HSE06+D3(BJ) predicts that a sheet of Ga2TeSe in C2/m (3 layers) has an EA of 3.9 eV.

BEEF-vdW predicts that the (010) surface of InGaB2As4 in P1 (3.7 Å film) has an EA of 4.1 eV.

HISS gives a sheet of InTe an EA of 3.7 eV.

r2SCAN gives a (110) slab of PdTl2Cl6 in Fm-3m (film 13.7 angstroms in thickness) an EA of 6.2 eV.

LDA predicts that the (100) surface of MgSeO4 in I-4 (10.8 Å film) has an EA of 5.2 eV.

LDA gives a two-dimensional structure of Mo2SSe2Te (remark: doubtful) an EA of 4.3 eV.

PBEsol gives a (110) slab of SrCaGe in F-43m (film 5.2 angstroms in thickness) an EA of 2.6 eV.

HSE12s predicts that a (100) slab of Al2MoO6 in P4_2/mnm (film 9.0 angstroms in thickness) has an EA of 6.6 eV.

HSE12 gives a (001) slab of BaSn2O3 in Imma (film 15.4 angstroms in thickness) an EA of 2.9 eV.

r²SCAN+D3(BJ) gives a two-dimensional structure of Sn2TeSe6 an EA of 5.0 eV.

r2SCAN predicts that a (100) slab of Li2ZnSiS4 in I-4 (film 8.3 angstroms in thickness) has an EA of 3.0 eV.

HSEsol gives a (11-20) slab of Cd4HgSe5 in R3m (film 4.3 angstroms in thickness) an EA of 3.7 eV.

r2SCAN gives a (100) slab of YbVO4 in I4_1/amd (film 10.5 angstroms in thickness) (remark: doubtful) an EA of 7.0 eV.

TASK gives a (001) slab of wolframite-type ZnMoO4 (film 7.3 angstroms in thickness) an EA of 4.7 eV.

SCAN+rVV10 predicts that a (11-20) slab of CsSrBr3 in R3c (film 16.7 angstroms in thickness) has an EA of 2.1 eV.

PBEsol predicts that a (001) slab of GeSi4 in I4_1/amd (H-terminated 13.7 Å slab) has an EA of 4.0 eV.